First-principles data

the CdSiO3 (1 0 0) surface [C2/m, monoclinic] (13.5 Å thin film) was studied in PBE, where its mean distance to the nearest neighbour equals 1.762 Å, its distance between the film's outermost nuclei equals 13.01 Å and its shortest distance between two atoms equals 1.609 Å. Within PBEsol, the Cd2PCl (11-20) surface [R3m, rhombohedral] (8.6 Å thin film) is found to have a mean distance to the nearest neighbour of 2.486 Å, a distance between the film's outermost nuclei of 7.388 Å and a shortest distance between two atoms of 2.409 Å.